Calculated properties

1. zinc-blende SiGe, (110) face, H-terminated 9.9 Å slab: PET-OMat-S (machine-learned potential) surface formation energy with respect to the bulk and H2 molecules 0.157 J/m^2
2. wurtzite SiC, (10-10) face, H-terminated 10.7 Å slab: MACE-MPA-0+D3(BJ) (machine-learned potential) surface formation energy with respect to the bulk and H2 molecules -0.077 J/m^2
3. Si-I, (110) face, H-terminated 7.7 Å slab: DFT (PBE) surface formation energy with respect to the bulk and H2 molecules 0.140 J/m^2
4. Ge-I, (111) face, H-terminated 6.6 Å slab: DFT (LDA) surface formation energy with respect to the bulk and H2 molecules 0.160 J/m^2